Computed values

According to r²SCAN, Bi2IBr (C2/m) (remark: doubtful: it includes the strain energy of another functional's geometry) has a ΔH_mix relative to BiI (C2/m) and BiBr (C2/m) of 1.778 meV atom⁻¹.